{"compound": "TlLuTe2", "space_group": "#140", "method": "vdW-DF-C09", "remark": "doubtful", "hole mass (harmonic mean over directions) [m_e]": 0.283}
{"compound": "HfO2", "space_group": "#62", "system": "on the lattice of TiO2", "method": "PBEsol", "remark": "doubtful", "hole mass (harmonic mean over directions) [m_e]": 2.801}